Computed values

## ScPt3Zn2 (space group P4/mmm)
r²SCAN results
mean interband ε″ (800–2500 nm): 36

## Ta2V3Cr (space group R-3m)
r²SCAN results
mean interband ε″ (800–2500 nm): 40

## Nb5Mn3 (space group P4/mmm)
r²SCAN results
mean interband ε″ (800–2500 nm): 37

## ZrTiRu (space group Cmcm)
r²SCAN results
mean interband ε″ (800–2500 nm): 37

## Nb5VSb2 (space group P-4m2)
r²SCAN results
mean interband ε″ (800–2500 nm): 50

## Sr2NiAuIn4 (space group Amm2)
r²SCAN results
mean interband ε″ (800–2500 nm): 31

## Sr3GaAl3 (space group C2/m)
r²SCAN results
mean interband ε″ (800–2500 nm): 24

## CrMn2Fe5 (space group I4/mmm)
r²SCAN results
mean interband ε″ (800–2500 nm): 44